Simulation summary

tetragonal Pb$_{8}$HfZr$_{4}$Ti$_{3}$O$_{24}$ (space group #107) was studied in r2SCANh, where its calculated band gap including spin-orbit coupling equals 3.12 eV, its crystal density equals 8.23 g cm⁻³ and its decomposition energy ΔE$_{d}$ (compound minus competing phases) equals 38 meV per atom. Within r2SCANh, Tl8Ti8W7TeO40F8 (space group C2) is found to have a calculated band gap including spin-orbit coupling of 4.02 eV, a crystal density of 6.52 g cm⁻³ and a decomposition energy ΔE$_{d}$ (compound minus competing phases) of 22 meV per atom. tetragonal Sr$_{16}$ScRh$_{7}$Ta$_{8}$O$_{48}$ (space group #87) was studied in r2SCANh, where its calculated band gap including spin-orbit coupling equals 2.59 eV, its crystal density equals 7.28 g cm⁻³ and its decomposition energy ΔE$_{d}$ (compound minus competing phases) equals 1 meV per atom. Ca8PbZn7O16 (space group Cm) was studied in r2SCANh, where its calculated band gap including spin-orbit coupling equals 2.57 eV, its crystal density equals 5.18 g cm⁻³ and its decomposition energy ΔE$_{d}$ (compound minus competing phases) equals 102 meV per atom. rhombohedral bismuth scandium indium oxide Bi$_{16}$Sc$_{15}$InO$_{48}$ (space group #146) was studied in r2SCANh, where its calculated band gap including spin-orbit coupling equals 3.89 eV, its crystal density equals 7.36 g cm⁻³ and its decomposition energy ΔE$_{d}$ (compound minus competing phases) equals 32 meV per atom. tetragonal lutetium scandium vanadium oxide Lu$_{15}$ScV$_{16}$O$_{64}$ (space group #119) was studied in HSE06, where its calculated band gap including spin-orbit coupling equals 4.46 eV. Within r2SCANh, rhombohedral scandium indium gallium sulfide Sc$_{7}$In$_{24}$GaS$_{48}$ (space group #146) is found to have a calculated band gap including spin-orbit coupling of 2.32 eV, a crystal density of 4.46 g cm⁻³ and a decomposition energy ΔE$_{d}$ (compound minus competing phases) of 46 meV per atom. Within HSE06, orthorhombic lead indium titanium oxide Pb$_{7}$In$_{16}$TiO$_{40}$ (space group #42) is found to have a calculated band gap including spin-orbit coupling of 1.84 eV.